{"compound": "Al₆AsSb₅", "space_group": "Pmm2", "system": "neutral vacancy on the Sb sublattice (site 2 of 3), 48-atom cell, from the pure elements", "method": "LDA", "remark": "doubtful: it includes the strain energy of another functional's geometry", "defect formation energy [eV]": 3.5}